At the PBEsol level, Ru substituting for Tc in Tc [Fm-3m] (1 in 27) (remark: doubtful: it includes the strain energy of another functional's geometry) shows an energy of substitution of 0.06 eV. At the PBEsol level, ordered Hg₀.₂₅Cd₀.₇₅S₀.₅Se₀.₅ [P3m1] shows an a-axis length of 4.228 angstrom and a cell parameter along the c axis of 13.80 angstrom. At the PBE+D3 level, the (100) surface of PbSnOF2 [Pmmn] (15.9 Å film) (remark: doubtful: it includes the strain energy of another functional's geometry) shows a γ_surf of 0.41 J/m2. At the PBE level, NbSi₄Ti [F222] shows a N(E) within ~0.4 eV of EF of 0.278 states/eV per atom. According to PBE, ordered Ge₀.₅Si₀.₅C [R3m] has an a-axis length of 3.179 angstrom, a cell parameter along the c axis of 16.28 angstrom, a mass per unit volume of 4.361 g/cm^3, a mean nearest-neighbor separation of 1.777 angstrom and a shortest interatomic contact of 1.589 angstrom. At the revTPSS level, ZrTiSe2Te2 [P2/m] (under -0.8% of biaxial strain in the (001) plane (on the ordered crystal's own axes)) shows a N(E) within ~0.4 eV of EF of 0.331 states/eV per atom. At the PBE0@PBE level, rock-salt AgCl(001) [Fm-3m] (11.1 Å film) shows a conduction band minimum below the vacuum level of 3.78 eV. As measured, AgCl (Fm-3m) has an electron affinity of 3 eV. At the revTPSS level, a Ga-on-Si substitution (GaSi) in AlCSiTa [R3m] (1 in 7) shows a N(E) within ~0.4 eV of EF of 0.277 states/eV per atom. At the PBEsol level, a nanosheet of ordered SnS₁.₂₅Te₀.₂₅Se₀.₅ (remark: doubtful) shows a WF of 5.40 eV. According to PBEsol, a neutral O vacancy (next to 3 Mn) in Zn2Mn3O8 [P63mc] (26-atom cell) has a net μ_spin per cell of 18 μ_B and a highest spin magnetic moment among all atomic sites of 2.379 μ_B. At the r²SCAN level, a sheet of WMoSe3Te (remark: doubtful) shows a conduction band minimum below the vacuum level of 4.08 eV. At the PBEsol level, a neutral N vacancy (next to 3 Ta and 3 W) in TaWMoN3 [P3m1] (24-atom cell) shows a N(E) within ~0.4 eV of EF of 0.420 states/eV per atom.